Simulation summary

## Dy2VO5 in P21/c
HSE06 results
remark: 4f levels left out
computed least direct gap: 3.03 eV

## RbGdP4O12 in P21/c
r2SCAN results
computed least direct gap: 5.39 eV

## La5Y11O24 in P1
HSE06 results
computed least direct gap: 5.23 eV
computed band gap with spin-orbit coupling: 5.07 eV

## C4H6S4 in P2_1/c
r2SCAN+rVV10 results
computed least direct gap: 1.14 eV

## Cd2SbBr in I-42d
HSE06 results
computed least direct gap: 1.28 eV
computed band gap with spin-orbit coupling: 1.13 eV
computed least direct gap with spin-orbit coupling: 1.17 eV

## Ti2NiPdGe2 in Pm
HSE06 results
computed least direct gap: 0.72 eV
computed band gap with spin-orbit coupling: 0.56 eV

## NaIrPbH6 in F-43m
HSE06 results
computed least direct gap: 2.96 eV
computed band gap with spin-orbit coupling: 2.81 eV
computed least direct gap with spin-orbit coupling: 2.90 eV

## YScI6 in C2
HSE06 results
computed least direct gap: 3.14 eV
computed band gap with spin-orbit coupling: 2.79 eV
computed least direct gap with spin-orbit coupling: 3.01 eV

## Cs2NbCl2F4 in C2/m
HSE06 results
computed least direct gap: 2.22 eV

## C14H18N3OP in Cmc2_1
HSE06 results
computed least direct gap: 4.37 eV
computed band gap with spin-orbit coupling: 4.29 eV

## CrVO4-type TiPO4
HSE06 results
computed least direct gap: 3.42 eV

## CrGe2F6 in C2/c
HSE06 results
computed least direct gap: 3.67 eV

## Ca3La2PuN6 in C2/m
HSE06 results
computed least direct gap: 1.68 eV

## Al2GeSe in I-42d
GW (G0W0 from r2SCAN) results
computed least direct gap: 2.30 eV
quasiparticle weight at valence top: 0.77
quasiparticle weight at conduction bottom: 0.79
computed band gap with spin-orbit coupling: 2.10 eV
computed least direct gap with spin-orbit coupling: 2.22 eV

## BaCa(OH)2Cl2 in P3m1
r2SCAN results
computed least direct gap: 5.60 eV

## KAm(NH2)4 in C2/c
HSE06 results
computed least direct gap: 2.78 eV